Computed values

A substitutional iron impurity (FeC) in C [Fd-3m] (charge -1, spin 1/2, about C3v symmetry, nucleus: Fe with 4 C at 1.75 Å, part of the defect and with the most spin) was studied in DFT-HSE06 (remark: transition-metal guests' couplings missed their lab check; the orbital term is left out, and may be large), where its principal ⁵⁷Fe hyperfine value (smallest in size) equals -22.6 MHz, its principal ⁵⁷Fe hyperfine value (middle in size) equals -22.6 MHz, its principal ⁵⁷Fe hyperfine value (largest in size) equals 44.0 MHz and its core-polarization part of the isotropic ⁵⁷Fe hyperfine coupling equals -17.7 MHz.
An iron–fluorine defect pair (FeGa–FN) in GaN (charge +1, spin 2, about Cs symmetry, nucleus: Fe with 3 N at 1.94 to 1.95 Å, part of the defect and with the most spin) was studied in DFT-HSE06 (remark: transition-metal guests' couplings missed their lab check; the orbital term is left out, and may be large), where its principal ⁵⁷Fe hyperfine value (smallest in size) equals -11.7 MHz, its principal ⁵⁷Fe hyperfine value (middle in size) equals -11.7 MHz, its principal ⁵⁷Fe hyperfine value (largest in size) equals -27.0 MHz and its core-polarization part of the isotropic ⁵⁷Fe hyperfine coupling equals -29.7 MHz.